First-principles data

The iron interstitial in β-Si<sub>3</sub>N<sub>4</sub> (P6<sub>3</sub>/m, hexagonal) (spin state with total moment 2 μB for defect charge -2 and 1 μB for defect charge -3) was studied in HSE (remark: the same atoms are lower as another defect; may be a broken-symmetry spin state; such values missed their lab check), where its spectral width of the emission at T = 0 K (h⁺ capture, initial q = -3) equals 0.51 eV. Se on O's site in monoclinic HfO2 (P21/c) (on the O site with 4 Hf neighbours at a mean 2.20 Å, net spin 0 μB at charge +4 and 1 μB at charge +3, in a metastable form at charge +3) was studied in HSE (remark: it has rearranged away from the named sites; one charge is never the lowest (negative U); such values missed their lab check), where its emission FWHM at 0 K for electron capture in charge state +4 equals 0.57 eV. Within HISS, Al on Si's site next to Au on Si's site in diamond cubic Si (Fd-3m) (net spin 1 μB at charge +1 and 2 μB at charge 0) (remark: the spin is unsure; such values missed their lab check) is found to have an emission FWHM at 0 K for electron capture in charge state +1 of 0.10 eV. Within HISS, a carbon vacancy adjacent to chlorine on the carbon site in 4H-SiC (P6<sub>3</sub>mc, hexagonal) (at two h-type C lattice sites, spin moment 0 μB in the +1 charge state and 1 μB in the 0 charge state) (remark: such values missed their lab check) is found to have a spectral width of the emission at T = 0 K (h⁺ capture, initial q = 0) of 0.50 eV. Within HSE, niobium on the silicon site in α-quartz SiO<sub>2</sub> (P3<sub>2</sub>21, trigonal) (spin state with total moment 1 μB for defect charge 0 and 2 μB for defect charge -1) (remark: such values missed their lab check) is found to have a spectral width of the emission at T = 0 K (h⁺ capture, initial q = -1) of 0.63 eV. A nitrogen vacancy adjacent to scandium on the gallium site in wurtzite GaN (P6<sub>3</sub>mc, hexagonal) (spin state with total moment 1 μB for defect charge 0 and 2 μB for defect charge -1) was studied in HSE (remark: the spin is unsure; such values missed their lab check), where its spectral width of the emission at T = 0 K (h⁺ capture, initial q = -1) equals 0.38 eV. Within HISS, molybdenum on the zirconium site in m-ZrO<sub>2</sub> (spin state with total moment 0 μB for defect charge +2 and 1 μB for defect charge +1) (remark: such values missed their lab check) is found to have an emission FWHM at 0 K for electron capture in charge state +2 of 0.61 eV.